Calculated properties

r²SCAN+rVV10 run on (001)-oriented rock-salt MgO/ZnO superlattice, sublayers of 2 and 1 cation planes, respectively, stress-free I4/mmm structure (remark: not checked against measurements) finished: mean bond length of Mg = 2.103 Å, shortest bond of Mg = 2.093 Å, effective coordination number of Mg = 6, largest displacement of Mg from its ideal site = 0.01 Å, mean bond length of Zn = 2.114 Å, shortest bond of Zn = 2.108 Å